First-principles data

hydroxylated monoclinic HfO$_2$(-111) with terminal and bridging OH densities of 2.3 and 2.3 nm⁻² respectively, band of the symmetric Mo-F stretch of F bonded to Mo (one mode per cell) at the reacting site after the step O-H* + MoF6 → O-MoF5* + HF, A$_{cell}$ = 1.3 nm² | DFT-PBEsol (remark: not checked against measurements; other bonds also changed, which the equation doesn't show; the product may have lower forms; rough, from few k-points) | infrared intensity per cell, sum of the two in-plane polarizations 61 km/mol
monoclinic zirconium oxide, $\mathrm{Y_{Zr}}$-$\mathrm{Y_{Zr}}$ associate, charge state 0 | DFT-r2SCAN (remark: such values missed their lab check) | O 1s binding energy shift relative to defect-free bulk in the initial-state approximation (single atom 1.3 Å from the defect centre) -0.30 eV | O 1s binding energy shift relative to defect-free bulk in the initial-state approximation (single atom 2.0 Å from the defect centre) 2.29 eV | O 1s binding energy shift relative to defect-free bulk in the initial-state approximation (single atom 2.5 Å from the defect centre) -0.28 eV | O 1s binding energy shift relative to defect-free bulk in the initial-state approximation (single atom 2.8 Å from the defect centre) -0.16 eV | O 1s binding energy shift relative to defect-free bulk in the initial-state approximation (single atom 2.9 Å from the defect centre) -0.11 eV | O 1s binding energy shift relative to defect-free bulk in the initial-state approximation (single atom 3.0 Å from the defect centre) -0.13 eV
bare Ni(111) surface, ordered monolayer of the carboxylic acid C13H23F3O2 (R-COOH → RCOO* + ½ H2, R = 12,12,12-trifluorododecyl), Γ = 3.21 molecules nm⁻², 1/cell | BEEF-vdW on rev-vdW-DF2 geometries (remark: not checked against measurements; uncertain by about 0.2 μB) | coating-induced spin moment change of the ferromagnetic slab 0.2 μB per molecule
wurtzite ZnO (space group P63mc), Li on Zn's site next to a vacancy of Zn, charge -1, spin 1, about C1 symmetry, nucleus: Zn with 4 O at 1.94 to 2.00 Å, 5.33 Å from the atom with the most spin | DD-PBE0 on HSE06 geometries | C$_Q$(⁶⁷Zn) 16.7 MHz | Voronoi spin population of the atom 0.005 electrons